interstitial H in amorphous In-Ga-Zn-O with an In:Ga:Zn atomic ratio of 1:1:2, 162-atom supercell, sample 8 by HSE (remark: a learned potential made the glass; the activation energy is too high, to judge by measurements) -> long-range migration barrier from the deepest site (charge +1) 1.12 eV
gas-phase reaction CH3CH(CH3)OH → CH3CHOH + CH3 by ωB97M(2)//PBE0-D3(BJ) (remark: not checked against measurements) -> reaction enthalpy at 298 K 367.1 kJ/mol
amorphous indium gallium zinc oxide with an atomic ratio of In:Ga:Zn = 3:1:1, O atom (bonded to 1 In, 1 Ga and 1 Zn at 1.92 to 2.16 Å), non-defective cell, melt-quench realization 2 by HSE06 on r²SCAN geometries (remark: such values missed their lab check; a learned potential made the glass) -> quadrupole coupling C_Q of ¹⁷O 4.06 MHz
β-carborundum, substitutional F on the C site, 1E20 defects/cm3 of charge +1, F relaxes away from the ideal site, no phonon scattering by carriers, single-mode RTA, 300 K by r²SCAN + T-matrix and Boltzmann transport (remark: this method missed its lab check on dopants that give free carriers; the defect's scattering is probably a little low; may not be converged in the phonon mesh; its structure depends on the supercell's size) -> phonon frequency (below which 50% of the heat is carried) 1.9 THz, phonon mean free path (below which 50% of the heat is carried) 3100 nm